We ran RPBE on the (336̄1) twin in WC-type MoP (remark: not checked against measurements) and found that its grain boundary energy is 1.776 J/m^2.
We ran PBE0-D3(BJ)//ωB97X-D3(BJ) on gaseous Ti(NH2) (name: amidotitanium) (remark: not checked against measurements) and found that its vertical ionization energy is 6.33 eV, its adiabatic ionization energy is 6.30 eV, its EA_vert is 0.53 eV, its adiabatic electron affinity Eea is 0.56 eV and its negative-ion vertical detachment energy is 0.57 eV.